Calculated properties

Crystal; Space group; Case; Functional; Remark; Result
low-density a-InGaZnO4 (ρ = 5.24 g/cm³); -; "In atom (with a share of the trapped electrons; neighbours O at 2.07, 2.13 and 2.21 Å; nearest metal In at 2.84 Å; 1.78 Å from the defect) at an O vacancy holding one H (charge -1; as H on metal; the missing O was bonded to 2 In and 1 Zn; nearest metals In at 1.6 Å, In at 1.8 Å, Zn at 2.2 Å, Zn at 2.6 Å and In at 3.4 Å)"; LAK ΔSCF on r2SCAN geometries; "not checked against measurements; a learned potential made the glass; metals trap two of the electrons, and in HSE06 such forms are almost never as stable as charge +1; without the cell's charged background, about 0.2 eV higher per unit of positive charge"; In 3d core-level binding energy shift relative to the In average in the defect-free film -0.15 eV
diamond cubic elemental silicon; -; (Cl_i–S_Si) defect complex, charge 0, spin 1/2, about Cs symmetry, nucleus: Si with 4 Si at 2.35 to 2.36 Å, 5.57 Å from the atom with the most spin; r2SCAN on HSE06 geometries; the isotropic part lacks core polarization; "isotropic part of the ²⁹Si hyperfine tensor -38.8 MHz; silicon-29 dipolar hyperfine coupling constant (A∥ − A_iso)/2 -1.99 MHz"
hydroxyl-terminated β-Ga2O3(010), 5.8 terminal OH and 5.8 bridging OH per nm²; -; "reaction (O)2GaMe* + H2O → (O)2Ga(OH)* + CH4 (co-reactant's ligand exchange; following O-H* + GaMe3 → O-GaMe2* + CH4 and then O-H* + O-GaMe2* → (O)2GaMe* + CH4; the grafted Ga is bonded to two O and two OH of the surface), in-plane supercell area 1.37 nm²"; transition-state theory on ωB97M-V//r2SCAN+rVV10; "r2SCAN+rVV10 missed its lab check on barriers; a higher saddle may lie on the way; a lower path may exist; the barrier may be largely the molecule's release from another site"; log10(k/s⁻¹) from the adsorbed state at 400 °C 1.4
methylated amorphous SiO2 (a model of SiOCH), with 2.8 Si-CH3 and 1.4 OH per nm²; -; "reaction O-H* + HfCl4 → O-HfCl3* + HCl at a full inhibitor layer of (dimethylamino)trimethylsilane (bound by SiMe3(NMe2) + H* → SiC3H9* + C2H7N; 0.7 per nm²), 1.45 nm² cell, gas at 10 Pa"; transition-state theory on optB88-vdW//r2SCAN+rVV10; "not checked against measurements; one patch of a glass that a learned potential made; the slab may have a lower form; with estimated vibrations"; "activation energy of the reaction from the adsorbed state, from the local Arrhenius slope at 250 °C 0.57 eV; log10 k_fwd (k_fwd in s⁻¹, adsorbed reactant) at 250 °C 7.2; log10(k_−1/s⁻¹) for the reverse step at 250 °C 8.9; E_a,des of the gaseous product at 250 °C (Arrhenius) 0.30 eV; decadic logarithm of the rate constant for release of the gaseous product from the surface in s⁻¹ at 250 °C 11.1; log10 of the reactive uptake coefficient at 250 °C -4.4"
a-Si2N2O with mixed termination (1.7 NH2 + 3.4 OH + 3.4 NH per nm²); -; Si2H6 adsorbed, in-plane cell area 1.18 nm²; transition-state theory on rev-vdW-DF2//r2SCAN+rVV10; "not checked against measurements; one patch of a glass that a learned potential made; the slab has a lower form"; "activation energy for molecular desorption from the Arrhenius equation at 250 °C 0.30 eV; log10 k_des (k_des in s⁻¹) for desorption of the intact molecule at 150 °C 12.0; log10 k_des (k_des in s⁻¹) for desorption of the intact molecule at 250 °C 12.7"
gas-phase reaction cyclo[CH(SiH3)CHCHCHCH] → cyclo[C(SiH3)CHCHCHCH] + H; -; -; RPBE//PBE0-D3(BJ); not checked against measurements; ΔH_rxn at 298 K 322.3 kJ/mol
gas-phase reaction As(NMe2)3 + NH3 → As(NH2)(NMe2)2 + HNMe2; -; -; CCSD(T)//PBE0-D3(BJ); not checked against measurements; heat of reaction at 298 K (ΔH, negative if exothermic) 12.2 kJ/mol
TaF5⁻ formation from gaseous TaF5(OH2) by electron-induced dipolar dissociation with loss of H2O⁺; -; -; r2SCAN-D4//ωB97X-D3(BJ); not checked against measurements; thermodynamic threshold (T = 0 K) 12.21 eV
near-interfacial oxygen vacancy in the Si4O5N2/Si(001) system; -; within a-Si4O5N2, 4.7 Å beyond interface 1, first shell of 2 Si; hybrid DFT (HSE06); one site in one model; "total spin magnetization in charge state 0 0.00 μ_B; closest Si–Si distance across the vacancy at charge 0 2.83 Å"
zinc-blende gallium monophosphide; F-43m; Mg_i center, defect charge +2, concentration 1e20 cm⁻³, carrier-phonon scattering not included; r2SCAN + T-matrix and Boltzmann transport; "this method missed its lab check on dopants that give free carriers; the defect's scattering is probably a little low"; "phononic thermal conductivity k_ph at 200 K 86.9 W m-1 K-1; phononic thermal conductivity k_ph at 400 K 45.5 W m-1 K-1; phononic thermal conductivity k_ph at 600 K 30.9 W m-1 K-1"
Pt3I8; P4_12_12; -; RPBE//rev-vdW-DF2; not checked against measurements; formation enthalpy (from solid Pt and I₂ gas) -0.14 eV atom⁻¹
gas-phase reaction WFCl5 → WFCl4 + Cl; -; -; CCSD(T)//PBE0-D3(BJ); -; enthalpy of bond dissociation at 298 K 207.5 kJ/mol
monoclinic Hf0.5Zr0.5O2 of space group P21/c doped with La (6.25% of cation sites) and Ge (3.12% of cation sites), compensated by vacancies on 1.56% of O sites; -; 0 GPa, Zr15Hf14La2GeO63 quasirandom supercell, single configuration; hybrid DFT (HSE06); not checked against measurements; calculated E_gap (counting any defect levels) 5.08 eV
gas-phase silylation Co(tmeda)Cl2 + Si2H6 → Co(tmeda)(SiH3)Cl + SiH3Cl; -; tmeda: tetramethylethylenediamine; transition-state theory with Eckart tunneling on r2SCAN-D4//ωB97X-D3(BJ); not checked against measurements; "log10 of the bimolecular rate constant in cm³/(molecule·s) at 100 °C (high-pressure limit) -31.0; log10 of the bimolecular rate constant in cm³/(molecule·s) at 200 °C (high-pressure limit) -27.7; log10 of the bimolecular rate constant in cm³/(molecule·s) at 300 °C (high-pressure limit) -25.6; log10 of the bimolecular rate constant in cm³/(molecule·s) at 400 °C (high-pressure limit) -24.0"
the gas-phase dissociative ionization e⁻ + MoCp(allyl) → MoCp⁺ + allyl + 2 e⁻; -; -; B2GP-PLYP-D3(BJ)//ωB97X-D3(BJ); "not checked against measurements; a ground state's spin is unsure"; thermodynamic threshold (T = 0 K) 9.55 eV
the reaction Cu(CH3CH(CH3)NC(CH3)NC(CH3)CH3)* → Cu* + CH3CH(CH3)NC(CH3)NC(CH3)CH3* on Cu(111); -; -; optB88-vdW//rev-vdW-DF2; this method puts whole depositions too far uphill; ΔE of reaction with adsorbates at infinite separation 0.95 eV
In-Ga-O in the amorphous phase (In:Ga at. ratio 1:1); -; "In atom (bonded to 5 O; to 6 O without the defect; 3.89 Å from the defect) at an O vacancy (charge 0; the missing O was bonded to 4 In; nearest metals In at 1.7 Å, In at 2.1 Å, In at 2.5 Å, In at 2.6 Å and Ga at 3.8 Å)"; LAK on r2SCAN geometries; "such values missed their lab check, which had only other elements; a learned potential made the glass; includes a lasting rearrangement of the glass"; C_Q (e²qQ/h) of ¹¹⁵In 349 MHz
wurtzite GaN; P63mc; Cl on N's site, charge +2, no free-carrier scattering, 1e20 defects/cm³; HSE06 (partly with r2SCAN force constants) + T-matrix and Boltzmann transport; "the same calculation in r2SCAN missed its lab check on dopants that give free carriers; the defect's scattering is probably a little low"; "average defect scattering rate of 1 THz phonons from the force-constant difference alone 0.053 ns⁻¹; average defect scattering rate of 1.5 THz phonons from the force-constant difference alone 0.31 ns⁻¹; average defect scattering rate of 2 THz phonons from the force-constant difference alone 1.2 ns⁻¹; average defect scattering rate of 3 THz phonons from the force-constant difference alone 24 ns⁻¹; average defect scattering rate of 4 THz phonons from the force-constant difference alone 91 ns⁻¹; average defect scattering rate of 6 THz phonons from the force-constant difference alone 74 ns⁻¹"
Mg lattice-matched in-plane to an W(100) substrate; -; -; rev-vdW-DF2; the same calculation in r2SCAN+rVV10 missed its lab check on wetting; "energy per atom to add ML 1, referenced to strain-free bulk metal (negative if wetting) -1.33 eV; energy per atom to add ML 2, referenced to strain-free bulk metal 0.00 eV; energy per atom to add ML 3, referenced to strain-free bulk metal 0.04 eV; Δγ = (E_ML/sub − E_sub − N E_bulk)/A -2.12 J m⁻²; per-atom atomization energy of the first adsorbed monolayer, to free atoms and the bare substrate 2.70 eV; overlayer-to-subsurface energy difference per atom, E_sub − E_surf, for the first ML capped by one substrate layer 3.47 eV"
chlorine-passivated germanium (001) surface with 2×1 periodicity; -; reaction GeH2(g) + Cl* → GeH2Cl* (insertion in a surface bond) at a surface Ge atom, in-plane supercell area 2.56 nm²; r2SCAN+rVV10; -; "difference in zero-point energy between the transition state and the adsorbed state 0.00 eV; zero-point vibrational contribution to the energy of the activated complex, relative to the separated reactants 0.11 eV; change in zero-point energy on adsorption, before reaction 0.14 eV; zero-point energy correction to the reaction energy from the separated reactants to the product 0.16 eV"
zinc-blende gallium monoarsenide; F-43m; N_As center, charge state 0; DFT (r2SCAN); -; "4-atom average of the Ga net atomic charge (Bader) at 2.1 Å from the defect center 0.87 e; 11-atom average of the As net atomic charge (Bader) at 3.9 Å from the defect center -0.67 e; 4-atom average of the Ga net atomic charge (Bader) at 4.7 Å from the defect center 0.66 e"
amorphous In-Ga-Zn oxide (In:Ga:Zn = 4:2:3); -; "In atom (neighbours O at 2.06, 2.09, 2.25 and 2.49 Å; H at 1.82 Å; nearest metal Zn at 3.28 Å; 1.82 Å from the defect) at interstitial H (charge -1; as H on metal; nearest metals In at 1.8 Å, In at 2.0 Å, Ga at 2.8 Å, Zn at 3.3 Å and Zn at 3.4 Å)"; r2SCAN ΔSCF; "not checked against measurements; a learned potential made the glass; usually not the lowest form at this charge; includes a lasting rearrangement of the glass; without the cell's charged background, about 0.2 eV higher per unit of positive charge"; In 3d core-level binding energy shift relative to the In average in the defect-free film 0.23 eV
wurtzite AlN; P63mc; S on N's site, charge +1, atom: Al with 3 N at 1.85 Å and 1 S at 2.26 Å, 2.3 Å from the defect; PBEsol ΔSCF on r2SCAN geometries; such values missed their lab check, which had only other elements; Al 2p core-level binding energy shift from the defect-free crystal 0.67 eV
the reaction N2H4* + Cl* → NH2NH* + HCl* on Ru(0001) precovered with 6.9 Cl per nm²; -; 1.02 nm² cell; harmonic transition-state theory on r2SCAN+rVV10//rev-vdW-DF2; "the same calculation in rev-vdW-DF2 missed its lab check on clean surfaces' barriers; the barrier may be too high, as the path starts above the reactants' lowest state"; "log10 of the forward rate constant in s⁻¹ at 200 °C, per site at unit coverages -1.6; log10 of the forward rate constant in s⁻¹ at 300 °C, per site at unit coverages 1.4; log10 of the forward rate constant in s⁻¹ at 400 °C, per site at unit coverages 3.5"
Au (gold); Fm-3m; impurity-diffusion jump of one rhodium atom into a neighboring gold vacancy, d = 2.92 Å, Δ(x, y, z) = (0, 0.5, 0.5) in fractional coordinates; RPBE; "not checked against measurements; may depend on the cell's size"; migration barrier 1.07 eV
ZrN (zirconium(III) nitride); Fm-3m; vacancy-mediated migration of aluminum, on the N sublattice, in a pair with one N vacancy; optB86b-vdW on r2SCAN geometries; "not checked against measurements; activation energies built on it missed their lab check"; "migration energy for three-dimensional diffusion 2.56 eV; E_saddle,max (solute hops) − E_min (solute–vacancy pair) 2.56 eV"
CuAu-I AlGaAs2; -; Zn_Al center, ordered structure, atoms exchanged with the bulk elements; r2SCAN with HSE06 band edges; not checked against measurements; "formation energy ΔE_f with the Fermi level at the center of the bandgap 0.70 eV; stable charge state q at midgap E_F -1 e"
monoclinic Hf0.5Zr0.5O2, space group P21/c, doped with nickel (9.38% of cation sites) and containing 4.69% compensating oxygen vacancies; -; 0 GPa, Zr15Hf14Ni3O61 quasirandom supercell, single configuration; DFT (r2SCAN); not checked against measurements; "smallest pseudocubic lattice constant 5.144 Å; second-longest pseudocubic lattice parameter 5.168 Å; longest pseudocubic lattice constant 5.314 Å"
isolated Fe⁰–Au⁰ atom pair; -; lowest-energy electronic solution found, vs. two non-interacting atoms; scalar-relativistic ωB97M-V; not checked against measurements; "interatomic potential at 0.8 Å 430.3 eV; interatomic potential at 0.9 Å 256.9 eV; interatomic potential at 1 Å 158.2 eV; interatomic potential at 1.1 Å 99.93 eV; interatomic potential at 1.2 Å 64.41 eV; interatomic potential at 1.3 Å 41.67 eV"
interstitial molecular N2 in amorphous In-Ga-Zn-O with In:Ga:Zn of 1:1:4; -; relative to N2 gas with E_F at the conduction band minimum, for a void-adjacent site whose q = 0 configuration is molecular N2 with neither N metal-bound; HSE06 (relaxed in HSE06); "a learned potential made the glass; not checked against measurements; without dispersion; one site in one model"; E_form, charge state 0 0.67 eV
H interstitial in amorphous In-Ga-Zn-O (In:Ga:Zn = 2:3:1); -; q = -1, H attached to an O that binds In at 2.11 Å, 2.46 Å and 2.51 Å, with the second-nearest O 2.03 Å from H; DFT (r2SCAN); "a learned potential made the glass; this method's wavenumbers just missed their lab check"; "O-H stretching frequency in the harmonic approximation 3524 1/cm; d(O–H) 0.977 Å; net Bader charge of H 0.60 e"
free pair of neutral ruthenium atoms; -; lowest-energy electronic solution found, vs. two non-interacting atoms; scalar-relativistic MP2; not checked against measurements; "interatomic potential at 0.5 Å 2782.1 eV; interatomic potential at 0.6 Å 1584.5 eV; interatomic potential at 0.7 Å 930.1 eV; interatomic potential at 0.8 Å 536.6 eV; interatomic potential at 0.9 Å 310.6 eV; interatomic potential at 1 Å 182.4 eV"